First-principles data

Calculations on CsKS (100) (#129) (12.6 Å film) with LDA yield an electron affinity of 1.61 eV.
Calculations on a sheet of CrGaSe3 (Cmc21) (2 layers) with HSE06 yield an electron affinity of 4.82 eV.
With LDA, we obtain for a freestanding sheet of CdCl2SSn (#63) (2 layers) an electron affinity of 3.54 eV.
Calculations on a (100) surface slab of Al2SrTe4 (about 12 Å thick (on the ordered crystal's own axes), with Se for the outermost Te) with HSE06 yield an electron affinity of 3.21 eV.
Calculations on the (001) surface of BaIrP (Cmce) (7.7 Å film) with PBEsol yield an electron affinity of 3.90 eV.
Calculations on a (001) film of NaP (about 10 Å thick) with HSE06 yield an electron affinity of 1.23 eV.
With r2SCAN+D3(BJ), we obtain for BaClO2Sb (100) (#63) (11.6 Å film) an electron affinity of 2.68 eV.
With r2SCAN, we obtain for a freestanding sheet of Ga4In2S3Te3 (remark: doubtful) an electron affinity of 4.06 eV.
Calculations on a (110) slab of CdSe (cadmium selenide) (#136) (7.9 Å film) with r2SCAN yield an electron affinity of 4.30 eV. In the lab, CdSe (wurtzite, P63mc) shows an electron affinity of 4.95 eV (300 K).
With MVS, we obtain for B2CS (110) (#122) (10.2 Å film) an electron affinity of 4.31 eV.
Calculations on Ge4Se4SnTe (11-20) (#160) (8.0 Å film) with PBEsol yield an electron affinity of 4.16 eV.
With PBEsol, we obtain for Al substituting for In (site 1 of 2) in a sheet of In2Te3 (1 in 14) an electron affinity of 3.87 eV.
With HSE06, we obtain for alpha-osmium tetraphosphide (010) (4.7 Å film) an electron affinity of 4.85 eV.
Calculations on AuO2Rh (10-10) (#194) (5.3 Å film) with HISS+SOC yield an electron affinity of 4.08 eV.
Calculations on Hg2SeTe (100) (#31) (9.0 Å film) with HSE12 yield an electron affinity of 4.20 eV.
Calculations on Al6As5P (100) (#5) (12.0 Å film) with PBEsol yield an electron affinity of 4.47 eV.
Calculations on the (100) surface of BeZn3S4 (I-42m) (13.1 Å film) with vdW-DF2 yield an electron affinity of 5.49 eV.
With vdW-DF2, we obtain for Ga2O6Sr3 (101) (#139) (11.3 Å film) an electron affinity of 3.60 eV.
With r2SCAN, we obtain for a sheet of In4Te3S (remark: doubtful) an electron affinity of 4.29 eV.
With PBEsol, we obtain for Ca3N3Ta (001) (#63) (10.2 Å film) an electron affinity of 2.59 eV.
Calculations on Ba2O5RbTa (100) (#71) (4.0 Å film) with HSE06 yield an electron affinity of 1.10 eV.
Calculations on a (100) slab of RbSnCl3 (rubidium tin trichloride) (#11) (10.9 Å film) with r2SCAN yield an electron affinity of 2.53 eV.
Calculations on the (100) surface of CaBe2N2 (I4/mcm) (11.1 Å film) with HSE06 yield an electron affinity of 2.58 eV.
Calculations on Be2MgP2 (11-20) (#164) (9.1 Å film) with r2SCAN yield an electron affinity of 3.77 eV.
With BEEF-vdW, we obtain for In3N2P (100) (#44) (5.6 Å film) an electron affinity of 4.67 eV.
Calculations on the (110) surface of Pb4SnSSe4 (C2/m) (8.1 Å film) with MS-PBEl yield an electron affinity of 3.45 eV.
With HSE06, we obtain for a (11-20) slab of Ca2NCl (calcium nitride chloride) (#194) (5.4 Å film) an electron affinity of 1.89 eV.
With PBEsol, we obtain for F6FeMgSn (100) (#5) (10.5 Å film) an electron affinity of 3.50 eV.
With HSE03, we obtain for As2Ga3InN2 (010) (#8) (3.6 Å film) an electron affinity of 3.19 eV.
Calculations on a freestanding sheet of BaSSe (#63) (2 layers) with rVV10 yield an electron affinity of 3.74 eV.
Calculations on a freestanding sheet of S4SnZr (#12) (2 layers) with r2SCAN+D3(BJ) yield an electron affinity of 5.36 eV.
Calculations on BBiS4Sr (110) (#12) (11.2 Å film) with TASK yield an electron affinity of 2.76 eV.